Computed values

With DFT-HSE06, we obtain for SnH₅C₂PO₃ in Cc, No. 9 a calculated 1L band gap of 5.13 eV.

Calculations on Pr(NH₂SO₃)₃·2H₂O in P1̄, No. 2 with DFT-HSE06 (remark: 4f levels left out) yield a calculated 1L band gap of 6.84 eV.

With r2SCAN+rVV10, we obtain for PaLi₂Br₆ in P3̄1m, No. 162 a calculated 1L band gap of 1.28 eV and a calculated Eg (monolayer, with SOC) of 1.05 eV.

Calculations on TiBiAsO₅ in P1̄, No. 2 with DFT-HSE06 yield a calculated 1L band gap of 4.31 eV.

With DFT-HSE06, we obtain for MgCl₂ in P3̄m1, No. 164 a calculated 1L band gap of 7.50 eV.

With DFT-HSE06, we obtain for VOF₃ in Cmc2₁, No. 36 a calculated 1L band gap of 4.70 eV.

Calculations on PuSe2Br2 in P-1 with DFT-HSE06 yield a calculated 1L band gap of 1.02 eV.

With DFT-HSE06, we obtain for Sn₂BaO₃ in C2/m, No. 12 a calculated 1L band gap of 2.98 eV.

Calculations on Na₂HfO₆H₆ in R3̄, No. 148 with DFT-HSE06 yield a calculated 1L band gap of 5.74 eV.

Calculations on Ga₂MnCl₈ in Pc, No. 7 with DFT-HSE06 yield a calculated 1L band gap of 5.33 eV.

Calculations on Re2TeSeS2 in P-1 with DFT-HSE06 yield a calculated 1L band gap of 1.44 eV.

With DFT-HSE06, we obtain for CaAl₆S₄O₂₈H₁₂ in R3̄m, No. 166 a calculated 1L band gap of 7.48 eV.

Calculations on In₂SiSeS₂ in P1̄, No. 2 with DFT-HSE06 yield a calculated 1L band gap of 2.71 eV.

Calculations on PaGa₂InCl₈ in P2/m, No. 10 with DFT-HSE06 yield a calculated 1L band gap of 2.24 eV.

Calculations on RhLaSr in R3̄m, No. 166 with r2SCAN+rVV10 yield a calculated 1L band gap of 0.00 eV.

Calculations on TlBr3 in C2/m with DFT-HSE06 yield a calculated 1L band gap of 2.88 eV.